La2ScAlO6 [Fm-3m] by RPBE → computed E_gap 3.32 eV
ordered Cd0.5Zn0.5O [P3m1], -1.5% (0001) biaxial strain by DFT (PBE) → computed E_gap 0.00 eV
PbCdSSe [P63mc], -0.75% uniaxial strain along [0001] by DFT (PBE) → computed E_gap 1.12 eV
cubic perovskite CsHgF3 [Pm-3m] by GW (G0W0 from LDA) → computed E_gap 2.61 eV
ZrHfSiO6 [P2], under 2 GPa pressure by HSE06@PBE → computed E_gap 6.33 eV
ordered GeTe0.5Se0.5 [R3m], -1% (0001) biaxial strain by PBE0 → computed E_gap 0.95 eV
Al2Zr2O7 [C2/m] by DFT (PBEsol) → computed E_gap 3.53 eV
MgCd3Zn2S6 [P3m1], -1.5% strain applied along the [1-100] axis by HSE06@PBE → computed E_gap 2.23 eV
Mg3P2 [P-3m1] by GW (G0W0 from PBEsol) → computed E_gap 1.80 eV [experiment: Mg3P2 (Ia-3): band gap = 1.6 eV (approximate value)]
Ge2BiSbTe5 [P1] by DFT (PBE) (remark: doubtful: the k-points may have missed a band edge, or a crossing of bands) → computed E_gap 0.24 eV
Hf4C3N [Cmmm] by LDA (VWN) → computed E_gap 0.00 eV
CdZn2S2Se [P3m1] by DFT (PBEsol) → computed E_gap 0.42 eV
HfNb4N5 [I4/mmm], under 6 GPa pressure by DFT (PBEsol) → computed E_gap 0.00 eV
GaN, fixed AlN cell by HSE06+D3(BJ)-ATM → computed E_gap 3.71 eV [experiment: unstrained GaN (2H, P63mc): band gap = 3.4 eV]
ordered ZnSe0.4Te0.6 [R3m] by hybrid DFT (HSE06) → computed E_gap 1.43 eV
InGaAlSb3 [P3m1] by PBE+D3 → computed E_gap 0.00 eV